| crystal | symmetry | functional | result |
|---|---|---|---|
| Y2Ga7 | P-3m1, no. 164 | r²SCAN | interband ε2 (3 eV) 21; interband ε2 (5 eV) 6.4 |
| TaNbSe3 | P21/m | r²SCAN | interband ε2 (0.5 eV) 28; interband ε2 (0.75 eV) 21; interband ε2 (1 eV) 15; interband ε2 (1.25 eV) 11; interband ε2 (1.5 eV) 7.8; interband ε2 (2 eV) 8.8 |
| Sc2ZrAgO | P4/mmm | r²SCAN | interband ε2 (0.5 eV) 16; interband ε2 (0.75 eV) 24; interband ε2 (1 eV) 30; interband ε2 (1.25 eV) 24; interband ε2 (1.5 eV) 21; interband ε2 (2 eV) 17 |
| SrPdPtBi2 | P21/m, no. 11 | r2SCAN+rVV10 | interband ε2 (0.5 eV) 73; interband ε2 (0.75 eV) 43; interband ε2 (1 eV) 25; interband ε2 (1.25 eV) 20; interband ε2 (1.5 eV) 18; interband ε2 (2 eV) 10 |
| MgZr2Ir3 | P4/mmm, no. 123 | r²SCAN | interband ε2 (3 eV) 15; interband ε2 (5 eV) 14 |
| Ti2AuSn | I4/mmm, no. 139 | r²SCAN | interband ε2 (3 eV) 13; interband ε2 (5 eV) 14 |
| SrScPd2Al4 | Amm2, no. 38 | r²SCAN | interband ε2 (0.5 eV) 83; interband ε2 (0.75 eV) 40; interband ε2 (1 eV) 28; interband ε2 (1.25 eV) 21; interband ε2 (1.5 eV) 20; interband ε2 (2 eV) 18 |
| HfRh3Al2 | P4/mmm, no. 123 | r²SCAN | interband ε2 (3 eV) 12; interband ε2 (5 eV) 8.0 |
| LaCuSi2 | Cmcm, no. 63 | r²SCAN | interband ε2 (3 eV) 14; interband ε2 (5 eV) 7.9 |
| EuYRh2B2N2 | P4mm, no. 99 | r²SCAN | interband ε2 (0.5 eV) 32; interband ε2 (0.75 eV) 22; interband ε2 (1 eV) 14; interband ε2 (1.25 eV) 13; interband ε2 (1.5 eV) 15; interband ε2 (2 eV) 11 |
| MgVCoRu | F-43m, no. 216 | r²SCAN | interband ε2 (3 eV) 25; interband ε2 (5 eV) 7.9 |
| Y5PdZn4 | P4/mmm, no. 123 | r²SCAN | interband ε2 (3 eV) 11; interband ε2 (5 eV) 5.9 |